Computed values

* Sc2Ga2YN5 (space group I-4m2, No. 119): SevenNet-l3i5 (machine-learned potential) volume 14.2 Å³ per atom
* Zr8Mo4CN3 (space group P-3m1, No. 164), external pressure of 4 GPa: r²SCAN change in volume -2.233 %
* Ti2CoCu (space group P4/mmm, No. 123), ε_[100] = -2%, uniaxial: r²SCAN calculated band gap 0.00 eV
* GaAlNAs (space group P3m1), -1.6% biaxial strain in the (0001) plane: PET-MAD-S 1.6 (machine-learned potential) volume 16.1 Å³ per atom